Simulation summary

formula; symmetry; method; net spin moment [μ_B/atom]
rhombohedral I1 K1 O3; R3c; r2SCAN; 0.0
CuHgS2; I-42d; r2SCAN; 0.0
cubic As6 Mg4 Rh7; Im-3m; r2SCAN; 0.0
triclinic As3 Cl2 Na1 O4; P1; r2SCAN+rVV10; 0.0
Li2MoF5; C2/m; r2SCAN+U; 0.0
orthorhombic Cu2 P1 Ti1; Cmcm; r2SCAN; 0.0
trigonal Br1 La1 Si1; P-3m1; LDA; 0.0
hexagonal Mo1 Po1 Se2; P-6m2; r2SCAN+rVV10; 0.0
trigonal Ga6 S7; P3m1; r2SCAN; 0.0
YBr3(ClO2)2; P2/c; r2SCAN+rVV10; 0.0
Rb2TlPb3F9; Amm2; r2SCAN; 0.0
cubic Na2 Nb2 O12 Si3; P213; r2SCAN; 0.0